crystal & space group & method & result \\
\hline
Ti2Te3 & R-3 & r2SCAN+rVV10 & PDOS(E$_{F}$) of titanium 3d orbitals per eV per atom of Ti 1.04; PDOS(E$_{F}$) of tellurium 5s orbitals per eV per atom of Te 0.004; PDOS(E$_{F}$) of tellurium 5p orbitals per eV per atom of Te 0.086 \\
MnPd8Zn2 & C2/m & r2SCAN & PDOS(E$_{F}$) of manganese 3d orbitals per eV per atom of Mn 0.11; PDOS(E$_{F}$) of palladium 4d orbitals per eV per atom of Pd 0.50; PDOS(E$_{F}$) of zinc 3d orbitals per eV per atom of Zn 0.006 \\
La-Ru-Pt compound La$_{7}$RuPt$_{4}$ & Cm & r2SCAN & PDOS(E$_{F}$) of lanthanum 5d orbitals per eV per atom of La 0.78; PDOS(E$_{F}$) of lanthanum 4f orbitals per eV per atom of La 0.082; PDOS(E$_{F}$) of ruthenium 4d orbitals per eV per atom of Ru 0.17; PDOS(E$_{F}$) of platinum 5d orbitals per eV per atom of Pt 0.073 \\
scandium rhodium copper silicide ScRhCuSi$_{2}$ & I$\bar{4}$m2 & r2SCAN & PDOS(E$_{F}$) of scandium 3d orbitals per eV per atom of Sc 0.91; PDOS(E$_{F}$) of rhodium 4d orbitals per eV per atom of Rh 0.82; PDOS(E$_{F}$) of copper 3d orbitals per eV per atom of Cu 0.24; PDOS(E$_{F}$) of silicon 3p orbitals per eV per atom of Si 0.36 \\